At the r²SCAN level, tetragonal La2HfIr4Ge3 [P-4m2, no. 115] shows a colour CIELAB (L*) of 71, a colour CIELAB (a*) of 2, a colour CIELAB (b*) of -3 and a colour CIELAB (C*) of 4. According to r2SCAN+rVV10, orthorhombic AgNTe2 [Cmmm, no. 65] has a colour CIELAB (L*) of 80, a colour CIELAB (a*) of -9, a colour CIELAB (b*) of 14 and a colour CIELAB (C*) of 17. According to r²SCAN, triclinic Mg2Ga7Al2 [P-1, no. 2] has a colour CIELAB (L*) of 91, a colour CIELAB (a*) of -1, a colour CIELAB (b*) of -1 and a colour CIELAB (C*) of 1. At the r2SCAN+rVV10 level, monoclinic K(NH3)2S [C2/c, no. 15] shows a colour CIELAB (L*) of 53, a colour CIELAB (a*) of 20, a colour CIELAB (b*) of 33 and a colour CIELAB (C*) of 39. At the r²SCAN level, inverse Heusler Mn2NiGa [F-43m] shows a colour CIELAB (L*) of 71, a colour CIELAB (a*) of 2, a colour CIELAB (b*) of -3 and a colour CIELAB (C*) of 4. At the r²SCAN level, tetragonal HoAu2 [I4/mmm, no. 139] shows a colour CIELAB (L*) of 80, a colour CIELAB (a*) of -6, a colour CIELAB (b*) of 16 and a colour CIELAB (C*) of 17. At the r²SCAN level, tetragonal Sc2RhGa5 [I4/mmm, no. 139] shows a colour CIELAB (L*) of 81, a colour CIELAB (a*) of 1, a colour CIELAB (b*) of 4 and a colour CIELAB (C*) of 4. At the r2SCAN+rVV10 level, orthorhombic Sr3Au4Bi4 [Immm, no. 71] shows a colour CIELAB (L*) of 73, a colour CIELAB (a*) of 0.00, a colour CIELAB (b*) of -1 and a colour CIELAB (C*) of 1. At the r²SCAN level, orthorhombic Ca6AuGa5 [Cmmm, no. 65] shows a colour CIELAB (L*) of 84, a colour CIELAB (a*) of 1, a colour CIELAB (b*) of 10 and a colour CIELAB (C*) of 10. At the r²SCAN level, rhombohedral Y4RuPd2 [R-3m, no. 166] shows a colour CIELAB (L*) of 73, a colour CIELAB (a*) of 2, a colour CIELAB (b*) of -1 and a colour CIELAB (C*) of 2. According to r²SCAN, LaPd2AsP [P4/nmm] has a colour CIELAB (L*) of 71, a colour CIELAB (a*) of -1, a colour CIELAB (b*) of -1 and a colour CIELAB (C*) of 2. According to r²SCAN, orthorhombic Zr3Pt3ZnIn2 [Amm2, no. 38] has a colour CIELAB (L*) of 79, a colour CIELAB (a*) of -1, a colour CIELAB (b*) of 4 and a colour CIELAB (C*) of 4. According to r²SCAN, tetragonal LaSc5Ag4 [P4/mmm, no. 123] has a colour CIELAB (L*) of 77, a colour CIELAB (a*) of 2, a colour CIELAB (b*) of 7 and a colour CIELAB (C*) of 8. At the r²SCAN level, tetragonal La2Ir3PdAs4 [P-4m2, no. 115] shows a colour CIELAB (L*) of 68, a colour CIELAB (a*) of 4, a colour CIELAB (b*) of -1 and a colour CIELAB (C*) of 4. At the r²SCAN level, cubic CrRh3 [Pm-3m, no. 221] shows a colour CIELAB (L*) of 89, a colour CIELAB (a*) of 1, a colour CIELAB (b*) of 4 and a colour CIELAB (C*) of 4. According to r²SCAN, cubic YNi4In [F-43m, no. 216] has a colour CIELAB (L*) of 76, a colour CIELAB (a*) of 2, a colour CIELAB (b*) of 4 and a colour CIELAB (C*) of 5. At the r2SCAN+rVV10 level, tetragonal SrLa2AlO [P4/mmm, no. 123] shows a colour CIELAB (L*) of 79, a colour CIELAB (a*) of 1, a colour CIELAB (b*) of 4 and a colour CIELAB (C*) of 4. At the r²SCAN level, hexagonal Nb3AlB8 [P6/mmm, no. 191] shows a colour CIELAB (L*) of 79, a colour CIELAB (a*) of 1, a colour CIELAB (b*) of 4 and a colour CIELAB (C*) of 4. According to r²SCAN, tetragonal Hf5Ru4Zn [P4/mmm, no. 123] has a colour CIELAB (L*) of 77, a colour CIELAB (a*) of 1, a colour CIELAB (b*) of 4 and a colour CIELAB (C*) of 4. According to r²SCAN, tetragonal DyCuSb2 [P4/nmm, no. 129] has a colour CIELAB (L*) of 75, a colour CIELAB (a*) of 1, a colour CIELAB (b*) of 1 and a colour CIELAB (C*) of 1. At the r²SCAN level, tetragonal Ta3PdAu [I4mm, no. 107] shows a colour CIELAB (L*) of 77, a colour CIELAB (a*) of 1, a colour CIELAB (b*) of -1 and a colour CIELAB (C*) of 1. According to r²SCAN, tetragonal LaNiPtSb2 [P4/nmm, no. 129] has a colour CIELAB (L*) of 75, a colour CIELAB (a*) of 1, a colour CIELAB (b*) of 4 and a colour CIELAB (C*) of 4. According to r²SCAN, Co2TaAl [P4/mmm] has a colour CIELAB (L*) of 75, a colour CIELAB (a*) of -2, a colour CIELAB (b*) of 0.00 and a colour CIELAB (C*) of 2. At the r²SCAN level, tetragonal HfTiCu2Sn4 [P4mm, no. 99] shows a colour CIELAB (L*) of 79, a colour CIELAB (a*) of 1, a colour CIELAB (b*) of 0.00 and a colour CIELAB (C*) of 1. According to r²SCAN, CaYRh2Ga [Imm2] has a colour CIELAB (L*) of 74, a colour CIELAB (a*) of 3, a colour CIELAB (b*) of 1 and a colour CIELAB (C*) of 3. According to r²SCAN, cubic CrRhZnGa [F-43m, no. 216] has a colour CIELAB (L*) of 74, a colour CIELAB (a*) of -2, a colour CIELAB (b*) of 2 and a colour CIELAB (C*) of 3. According to r²SCAN, ScHfSnC [P63mc] has a colour CIELAB (L*) of 77, a colour CIELAB (a*) of 0.00, a colour CIELAB (b*) of 3 and a colour CIELAB (C*) of 3. At the r²SCAN level, tetragonal Hf2Hg [I4/mmm, no. 139] shows a colour CIELAB (L*) of 75, a colour CIELAB (a*) of 1, a colour CIELAB (b*) of -4 and a colour CIELAB (C*) of 4. At the r²SCAN level, Hf2PdCu3Al2 [P3m1] shows a colour CIELAB (L*) of 74, a colour CIELAB (a*) of 1, a colour CIELAB (b*) of 1 and a colour CIELAB (C*) of 1. According to r²SCAN, orthorhombic LaZn [Pmma, no. 51] has a colour CIELAB (L*) of 82, a colour CIELAB (a*) of 0.00, a colour CIELAB (b*) of -3 and a colour CIELAB (C*) of 3. According to r²SCAN, BaPdZnSi2 [I-4m2] has a colour CIELAB (L*) of 71, a colour CIELAB (a*) of 5, a colour CIELAB (b*) of -6 and a colour CIELAB (C*) of 8. According to r²SCAN, ThAu [Cmcm] has a colour CIELAB (L*) of 82, a colour CIELAB (a*) of -1, a colour CIELAB (b*) of 6 and a colour CIELAB (C*) of 6.